DFT results

HSE06 (relaxed in HSE06) run on chlorine substituting for oxygen in amorphous InGaZnO4 generated with a cooling rate of 3 K/ps, averaged across sites (remark: a learned potential made the glass; not checked against measurements; a lower hop is often missed; one hop doesn't show how mobile it is; the sites that gave a value needn't be typical) finished: lowest single-hop barrier (charge +1, Cl moves to another place) = 2.18 eV